Computed values

Within scalar-relativistic MP2, the isolated neutral Ne–Ne diatomic system (lowest electronic state found, head-on collision, by centre-of-mass energy) (remark: the same calculation in r2SCAN missed its lab check on noble gases' repulsion below 80 eV) is found to have a r_min(E = 1 eV) of 1.786 angstrom, a r_min(E = 3 eV) of 1.550 angstrom, a r_min(E = 10 eV) of 1.289 angstrom, a r_min(E = 30 eV) of 1.047 angstrom, a r_min(E = 100 eV) of 0.690 angstrom and a r_min(E = 300 eV) of 0.4828 angstrom.
Within transition-state theory on r²SCAN+rVV10, tricarbonyl(1,3-cyclohexadiene)ruthenium adsorbed on clean Pt(111) (1.07 nm² cell) (remark: its electronic state is in doubt; the adsorbed molecule has a nearly broken bond) is found to have an activation energy for molecular desorption from the Arrhenius equation at 250 °C of 3.16 eV, a lg(A/s⁻¹) for desorption of the undissociated molecule, T = 250 °C of 20.1, a 150 °C rate constant for desorption as the intact molecule, as log10(k/s⁻¹) of -17.5, a 250 °C rate constant for desorption as the intact molecule, as log10(k/s⁻¹) of -10.3, a 350 °C rate constant for desorption as the intact molecule, as log10(k/s⁻¹) of -5.5 and a 450 °C rate constant for desorption as the intact molecule, as log10(k/s⁻¹) of -2.0.
an individual Cu adatom at the Au(111) B-step with triangular microfacets was studied in transition-state theory on r²SCAN+rVV10 (remark: this method missed its lab check on barriers), where its periphery-diffusion hopping rate per path along the foot of the step at 25 °C equals 1.1e+08 s⁻¹, its periphery-diffusion hopping rate per path along the foot of the step at 100 °C equals 7.9e+08 s⁻¹, its periphery-diffusion hopping rate per path along the foot of the step at 250 °C equals 7.7e+09 s⁻¹ and its periphery-diffusion hopping rate per path along the foot of the step at 400 °C equals 2.7e+10 s⁻¹.
Within r²SCAN with HSE06 band edges, Fe on In's site in wurtzite InN [P63mc] (remark: an unsure finite-size correction; this method missed its lab check on levels) is found to have a zero-phonon energy for hole capture at a centre of charge 0 of 0.44 eV, an E_rel (h⁺ capture at q = 0) of 0.11 eV and an emission FWHM at 300 K for hole capture in charge state 0 of 0.17 eV.
An O atom (bonded to 2 In, 1 Ga and 1 Zn; to 1 In, 1 Ga and 1 Zn without the defect; 3.63 Å from the defect) at an O vacancy holding one H (charge +1; as H on metal; the missing O was bonded to 1 In, 2 Ga and 1 Zn; nearest metals Ga at 2.0 Å, Ga at 2.2 Å, Zn at 2.2 Å, In at 2.6 Å and Ga at 2.9 Å) in amorphous In-Ga-Zn oxide (In:Ga:Zn = 2:3:1) was studied in HSE06 on r²SCAN geometries (remark: such values missed their lab check; a learned potential made the glass; includes a lasting rearrangement of the glass), where its ¹⁷O NMR quadrupolar coupling parameter C_Q equals 4.07 MHz.
Within scalar-relativistic r²SCAN, an isolated pair of neutral Na and Os atoms (lowest electronic state found, classical scattering by the repulsive part of the potential, Na striking Os at rest, by laboratory energy) (remark: not checked against measurements) is found to have a nuclear stopping cross-section ε_n at an incident energy of 112 eV of 78.0 eV Å², a nuclear stopping cross-section ε_n at an incident energy of 336 eV of 140 eV Å², a nuclear stopping cross-section ε_n at an incident energy of 1121 eV of 241 eV Å² and a nuclear stopping cross-section ε_n at an incident energy of 3363 eV of 362 eV Å².
Within r²SCAN+rVV10, MeCHO adsorbed on amorphous SiO2 with 2.1 OSiMe3 and 2.1 OH per nm² (coverage 0.69 per nm², intact) (remark: distant slab atoms move, so it may depend on the cell's size; one small patch, and a learned potential made the glass; the surface is metastable, as it has a lower form; at best metastable, as a reacted form is lower in r2SCAN+rVV10) is found to have a d_min(H···O) for O-H···O hydrogen bonds donated by the surface of 1.71 angstrom, a maximum adsorption-induced C–O bond length change of 0.012 angstrom, a largest change in C-C bond length on adsorption of -0.009 angstrom and a maximum adsorption-induced C–H bond length change of -0.009 angstrom.
Within ωB97M-V/C-PCM//B3LYP-D4 with no outer waters, the aqueous equilibrium [Ge(C2O4)(OH)2(H2O)2] + C2H2O4 ⇌ [Ge(C2O4)2(H2O)2] + 2 H2O (ligand, in any protonation state: oxalate) (remark: not checked against measurements, and ωB97M-V/SMD's mean absolute error on binding constants is 8.1 log units) is found to have a decimal logarithm of the equilibrium constant K at 25 °C of 1.6.
Within ωB97M-V//ωB97X-D3(BJ), gaseous AuMe2(PMe3) (name: dimethyl(trimethylphosphine)gold) is found to have a carbon 2p content of the orbital vacated by vertical electron removal of 53 %, a gold 5d content of the orbital vacated by vertical electron removal of 17 %, a gold 6s content of the orbital vacated by vertical electron removal of 12 %, a carbon 2s content of the orbital vacated by vertical electron removal of 6 %, a proportion of the orbital vacated on vertical ionisation lying outside the occupied shells of the free atoms of 8 % and an rms radius of the orbital vacated by ionization without geometry relaxation of 2.1 angstrom.
Within rev-vdW-DF2//r²SCAN+rVV10, the reaction [C2H3O2]* + Ru(tmm)(CO)3 → [C2H3O2]Ru(tmm)(CO)2* + CO (Ru(tmm)(CO)3 = tricarbonyl(trimethylenemethane)ruthenium) at a full inhibitor layer of acetic acid (bound by AcOH → C2H3O2* + ½ H2; 7.6 per nm²), less one molecule per cell, on clean Ru(0001) (1.57 nm² cell) (remark: not checked against measurements) is found to have an adsorbed-product state energy with respect to the isolated reactants of 1.51 eV and a ΔE_rxn (separated reactants → separated products) of 1.57 eV.
gaseous BClBr⁻ (singlet, anion of: bromochloroboron) was studied in ωB97X-D3(BJ), where its q_Hirshfeld(B) equals -0.33 e, its q_Hirshfeld(Cl) equals -0.29 e and its q_Hirshfeld(Br) equals -0.38 e.
Within r²SCAN+rVV10, In-doped layered hexagonal GaN (33.3% of cation sites, layers held flat) (clamped to the wurtzite phase's (0001) plane at +2% biaxial strain, one quasi-random Ga32In16N48 cell) is found to have a CN_eff(Ga) of 3.3, a mean Ga bond length of 1.899 angstrom, a CN_eff(In) of 3.8, a mean In bond length of 2.112 angstrom, a CN_eff(N) of 3.1 and a mean N bond length of 1.941 angstrom.
Within DFT-LDA, Lu-doped layered hexagonal GaN (8.33% of cation sites, layers held flat) (clamped to the wurtzite phase's (0001) plane at -1% biaxial strain, one quasi-random Ga44Lu4N48 cell) (remark: not checked against measurements) is found to have an energy difference from the wurtzite film, E − E_film(wurtzite) of 567.8 meV per formula unit.
Within r2SCAN meta-GGA, the V_Si-H_i complex in zincblende SiGe (an ordered alloy, charge -3) (remark: such values missed their lab check; one k-point can split like atoms by about 0.3 eV; the frozen core may make Si's shifts 10 to 20% too large) is found to have a Si 2p binding energy shift relative to defect-free bulk in the initial-state approximation (single atom 3.5 Å from the defect centre) of -0.67 eV, a ΔE_B(Si 2p) relative to the perfect crystal (initial state, mean of 2 atoms 3.6 Å from the defect centre) of -0.67 eV, a ΔE_B(Si 2p) relative to the perfect crystal (initial state, mean of 2 atoms 3.8 Å from the defect centre) of -0.88 eV, a ΔE_B(Si 2p) relative to the perfect crystal (initial state, mean of 4 atoms 3.9 Å from the defect centre) of -0.88 eV, a Si 2p binding energy shift relative to defect-free bulk in the initial-state approximation (single atom 4.2 Å from the defect centre) of -0.90 eV and a ΔE_B(Si 2p) relative to the perfect crystal (initial state, mean of 2 atoms 4.3 Å from the defect centre) of -0.90 eV.
Within r²SCAN+rVV10, Pca2₁ ZrO2 with 6.25% Sc on cation sites and 3.12% F on anion sites (stress-free, one quasi-random Zr30Sc2O62F2 cell, uniform polarization reversal with oxygen crossing the cation planes, through Pbcm) is found to have a mean anion displacement relative to the cations of 0.700 angstrom and an effective charge per anion over the polarization reversal path of -1.95 e.
The etch step (*Ge)GeF3 + HF(g) → *GeH + GeF4(g) (HF breaking the last Ge-Ge back bond; once the site has reacted with 2 HF) on (111)-oriented germanium in which every top surface atom carries one H atom (1.25 nm² cell) was studied in HSE06-D3(BJ)//r²SCAN+rVV10 with a ωB97M-V cluster correction (remark: not checked against measurements; may include the relief of strain in an etched pit; other bonds change too; the product probably lies well above its usual form), where its ΔE (separated reactants → separated products) equals 1.29 eV.
the gas-phase reaction TiCl(NMe2)3 → TiCl(NMe2)2 + NMe2 was studied in ωB97M-V//PBE0-D3(BJ) (remark: not checked against measurements; unsure, as CCSD(T) disagrees), where its reaction enthalpy for bond cleavage at 298 K equals 313.9 kJ/mol, its Δ_rG (298 K, 1 bar) equals 252 kJ/mol, its Δ_rG (500 K, 1 bar) equals 209 kJ/mol and its Δ_rG (700 K, 1 bar) equals 168 kJ/mol.
An In atom (in CH3In; bonded to C, and to 4 Mo of the surface) of reacted InMe3 (split into CH3In (on Mo) and 2 × CH3 (on Mo)) on bare Mo(110) (coverage 0.89 per nm²) was studied in r²SCAN on r²SCAN+rVV10 geometries (remark: other products may be lower), where its ground-state q_Bader(In) equals 0.32 e, its net Bader charge of the core-ionized indium atom, core-hole charge included equals 0.15 e and its adsorbate Bader electron gain in the core-hole state (overstates charge transfer) equals 1.14.
the gas-phase reaction SiI → Si + I was studied in a collision-limit estimate on r²SCAN-D4//PBE0-D3(BJ) (remark: not checked against measurements), where its maximum possible log10 k∞ at 200 °C, k∞ in s⁻¹ equals -18.8, its maximum possible log10 k∞ at 300 °C, k∞ in s⁻¹ equals -12.9 and its maximum possible log10 k∞ at 400 °C, k∞ in s⁻¹ equals -8.8.
Substitutional P (P_Ti) in the off-centre configuration in titanium disilicide (TiSi2) [Fddd] (with a the shortest axis and c the longest) was studied in r²SCAN + defect scattering theory (remark: not checked against measurements), where its direction-averaged residual resistivity per atomic percent in the dilute limit equals 30.3 μΩ cm per at.%, its residual resistivity increase per at.% of defects along [100], dilute limit equals 30.5 μΩ cm per at.%, its specific residual resistivity along the b axis (dilute limit) equals 29.3 μΩ cm per at.% and its Δρ_0,c per at.% in the dilute limit equals 31.1 μΩ cm per at.%.
Within binary-encounter-Bethe (BEB) theory on Hartree-Fock orbitals with an ωB97M-V threshold, gaseous Mo(CO)4(NH3) (name: amminetetracarbonylmolybdenum) (remark: not checked against measurements; Hartree-Fock's electronic state may differ from DFT's) is found to have a total ionisation cross section σ_ion for 8 eV electrons of 0.259 Å², a total ionisation cross section σ_ion for 10 eV electrons of 1.43 Å², a total ionisation cross section σ_ion for 12 eV electrons of 2.53 Å², a total ionisation cross section σ_ion for 15 eV electrons of 3.86 Å², a total ionisation cross section σ_ion for 20 eV electrons of 6.87 Å² and a total ionisation cross section σ_ion for 30 eV electrons of 12.6 Å².
The Fe_Ga-V_N complex in wurtzite gallium(III) nitride [P63mc] (charge 0, spin 2, about Cs symmetry, nucleus: Ga with 3 N at 1.94 Å, 3.08 Å from the atom with the most spin) was studied in r²SCAN on HSE06 geometries (remark: the isotropic part lacks core polarization; in a test radical the isotropic part was over 25% off the all-electron value), where its isotropic hyperfine parameter a(⁶⁹Ga) equals 21.5 MHz and its ⁶⁹Ga anisotropic hyperfine parameter b (A∥ = a + 2b) equals 1.51 MHz.
the gas-phase dissociative ionization e⁻ + ReS3 → ReS2⁺ + S + 2 e⁻ was studied in ωB97M-V//ωB97X-D3(BJ) (remark: not checked against measurements; a ground state's spin is unsure), where its thermochemical onset at 0 K equals 13.25 eV.
The reaction [C2H5O]* + RuCp2 → C5H5* + [C2H5O]Ru(C5H5) (RuCp2 = bis(cyclopentadienyl)ruthenium) at a full inhibitor layer of ethanol (bound by EtOH → C2H5O* + ½ H2; 4.7 per nm²) on clean Cu(111) (1.48 nm² cell) was studied in optB88-vdW//r²SCAN+rVV10 (remark: not checked against measurements; a lower path may exist; an inhibitor lifts off the surface, over an unknown barrier; from a constrained structure, not a true saddle; the true top may be higher), where its apparent activation energy relative to the separated reactants equals 2.15 eV and its activation energy from the adsorbed state equals 2.86 eV.
Within LAK, TaRhP [Pnma] (r2SCAN structure, axes b < a < c) is found to have a specific Sharvin conductance, (001) plane of 0.494 ×10¹⁵ S/m², a specific Sharvin conductance, (100) plane of 0.469 ×10¹⁵ S/m², a specific Sharvin conductance, (010) plane of 0.472 ×10¹⁵ S/m², a specific Sharvin conductance, (110) plane of 0.462 ×10¹⁵ S/m², a specific Sharvin conductance, (101) plane of 0.471 ×10¹⁵ S/m² and a specific Sharvin conductance, (011) plane of 0.481 ×10¹⁵ S/m².
the gas-phase reaction Ni(dmap)2 → Ni(dmap) + dmap (dmap: 1-dimethylamino-2-propoxo) was studied in a collision-limit estimate on CCSD(T)//PBE0-D3(BJ) (remark: not checked against measurements; a ground state's spin is unsure; the program warned about an electronic state), where its maximum possible log10 k∞ at 200 °C, k∞ in s⁻¹ equals -31.2, its maximum possible log10 k∞ at 300 °C, k∞ in s⁻¹ equals -21.8 and its maximum possible log10 k∞ at 400 °C, k∞ in s⁻¹ equals -15.2.
Within PBE0-D3(BJ)//ωB97X-D3(BJ), the reaction TiHCl2(g) → TiHCl(g) + Cl(g) (remark: not checked against measurements) is found to have a bond dissociation energy at 0 K of 4.62 eV.
Within r²SCAN + T-matrix and Boltzmann transport, In on C's site in 4H-SiC [P63mc] (4H polytype, hexagonal (h) C site, charge +2, 3 unpaired electrons, no free-carrier scattering, averaged over directions) (remark: this method missed its lab check on dopants that give free carriers; the defect's scattering is probably a little low; leaves out scattering by the defect's spin or reorientation) is found to have a κ_lat(300 K) at a defect concentration of 1×10¹⁷ cm⁻³ of 426 W/m·K, a lattice thermal conductivity κ_L (300 K, 1e18 defects/cm³) of 410 W/m·K, a 300 K lattice thermal conductivity at a defect density of 1E19 cm-3 of 322 W/m·K and a κ_ph (T = 300 K, N_def = 1 × 10²⁰ cm⁻³) of 144 W/m·K.
Within r²SCAN+rVV10, the reaction Si-CH3 + HF → Si-F + CH4 of one molecule with one Si-CH3 bond in methylated silica glass (SiCOH) with equal numbers of methyl groups and Si atoms (simulation cell Si22C22O33H66) (mean over 3 typical bonds) (remark: barely checked against measurements; the glass is a bond-switching model; probably about 0.2 eV too low, to judge by coupled cluster on molecules) is found to have a TS energy (relative to the isolated molecule and bare glass) of 1.41 eV and an activation energy relative to the molecule's lowest-energy state next to the bond of 1.91 eV.
Within r2SCAN meta-GGA, interstitial N in Ru2Al3 [I4/mmm] (under 1 bar each of NH3 and H2, if no compound forms) (remark: not checked against measurements) is found to have a log10 of the equilibrium concentration of dissolved N in atoms per host atom at 100 °C of -13.5, a log10 of the equilibrium concentration of dissolved N in atoms per host atom at 400 °C of -7.2 and a log10 of the equilibrium concentration of dissolved N in atoms per host atom at 800 °C of -4.0.
the interstitial H2 molecule in InGaZnO4 (amorphous) (mean over sites beside voids) was studied in DD-PBE0 (remark: a learned potential made the glass; not checked against measurements), where its minimum energy barrier for a single hop from H2 to one H on a metal atom plus a hydroxyl, charge 0 equals 0.52 eV and its minimum energy barrier for one H2 hop to another site at charge 0 equals 0.95 eV.
an isolated Kr⁰–Rh⁰ atom pair (lowest electronic state found, relative to the separate atoms) was studied in scalar-relativistic ωB97M-V (remark: not checked against measurements), where its E_int at R = 0.7 Å equals 787.7 eV, its E_int at R = 0.8 Å equals 488.6 eV, its E_int at R = 0.9 Å equals 303.6 eV, its E_int at R = 1 Å equals 188.1 eV, its E_int at R = 1.1 Å equals 118.1 eV and its E_int at R = 1.2 Å equals 75.28 eV.